When an O atom (bonded to 2 In, 1 Ga and 1 Zn; 2.80 Å from the defect) at an O vacancy holding one H (charge +1; as H on metal; the missing O was bonded to 3 In and 1 Zn; nearest metals Zn at 1.8 Å, In at 2.1 Å, In at 2.4 Å, In at 2.5 Å and Ga at 3.6 Å) in InGaZnO4 (amorphous) is calculated with r2SCAN meta-GGA (remark: such values missed their lab check; a learned potential made the glass), the quadrupole coupling C_Q of ¹⁷O is 2.50 MHz and the field-gradient asymmetry η is 0.69.

When O3 adsorbed on Ru(10-15) is calculated with rev-vdW-DF2 (remark: some starts fell apart, so it may be short-lived), the zero-point energy change on adsorption is -0.01 eV, the net Bader charge on the adsorbate is -0.83 e, the work function change on adsorption (one adsorbate per 1.35 nm²) is 0.39 eV and the highest harmonic wavenumber of the adsorbate is 772 cm-1.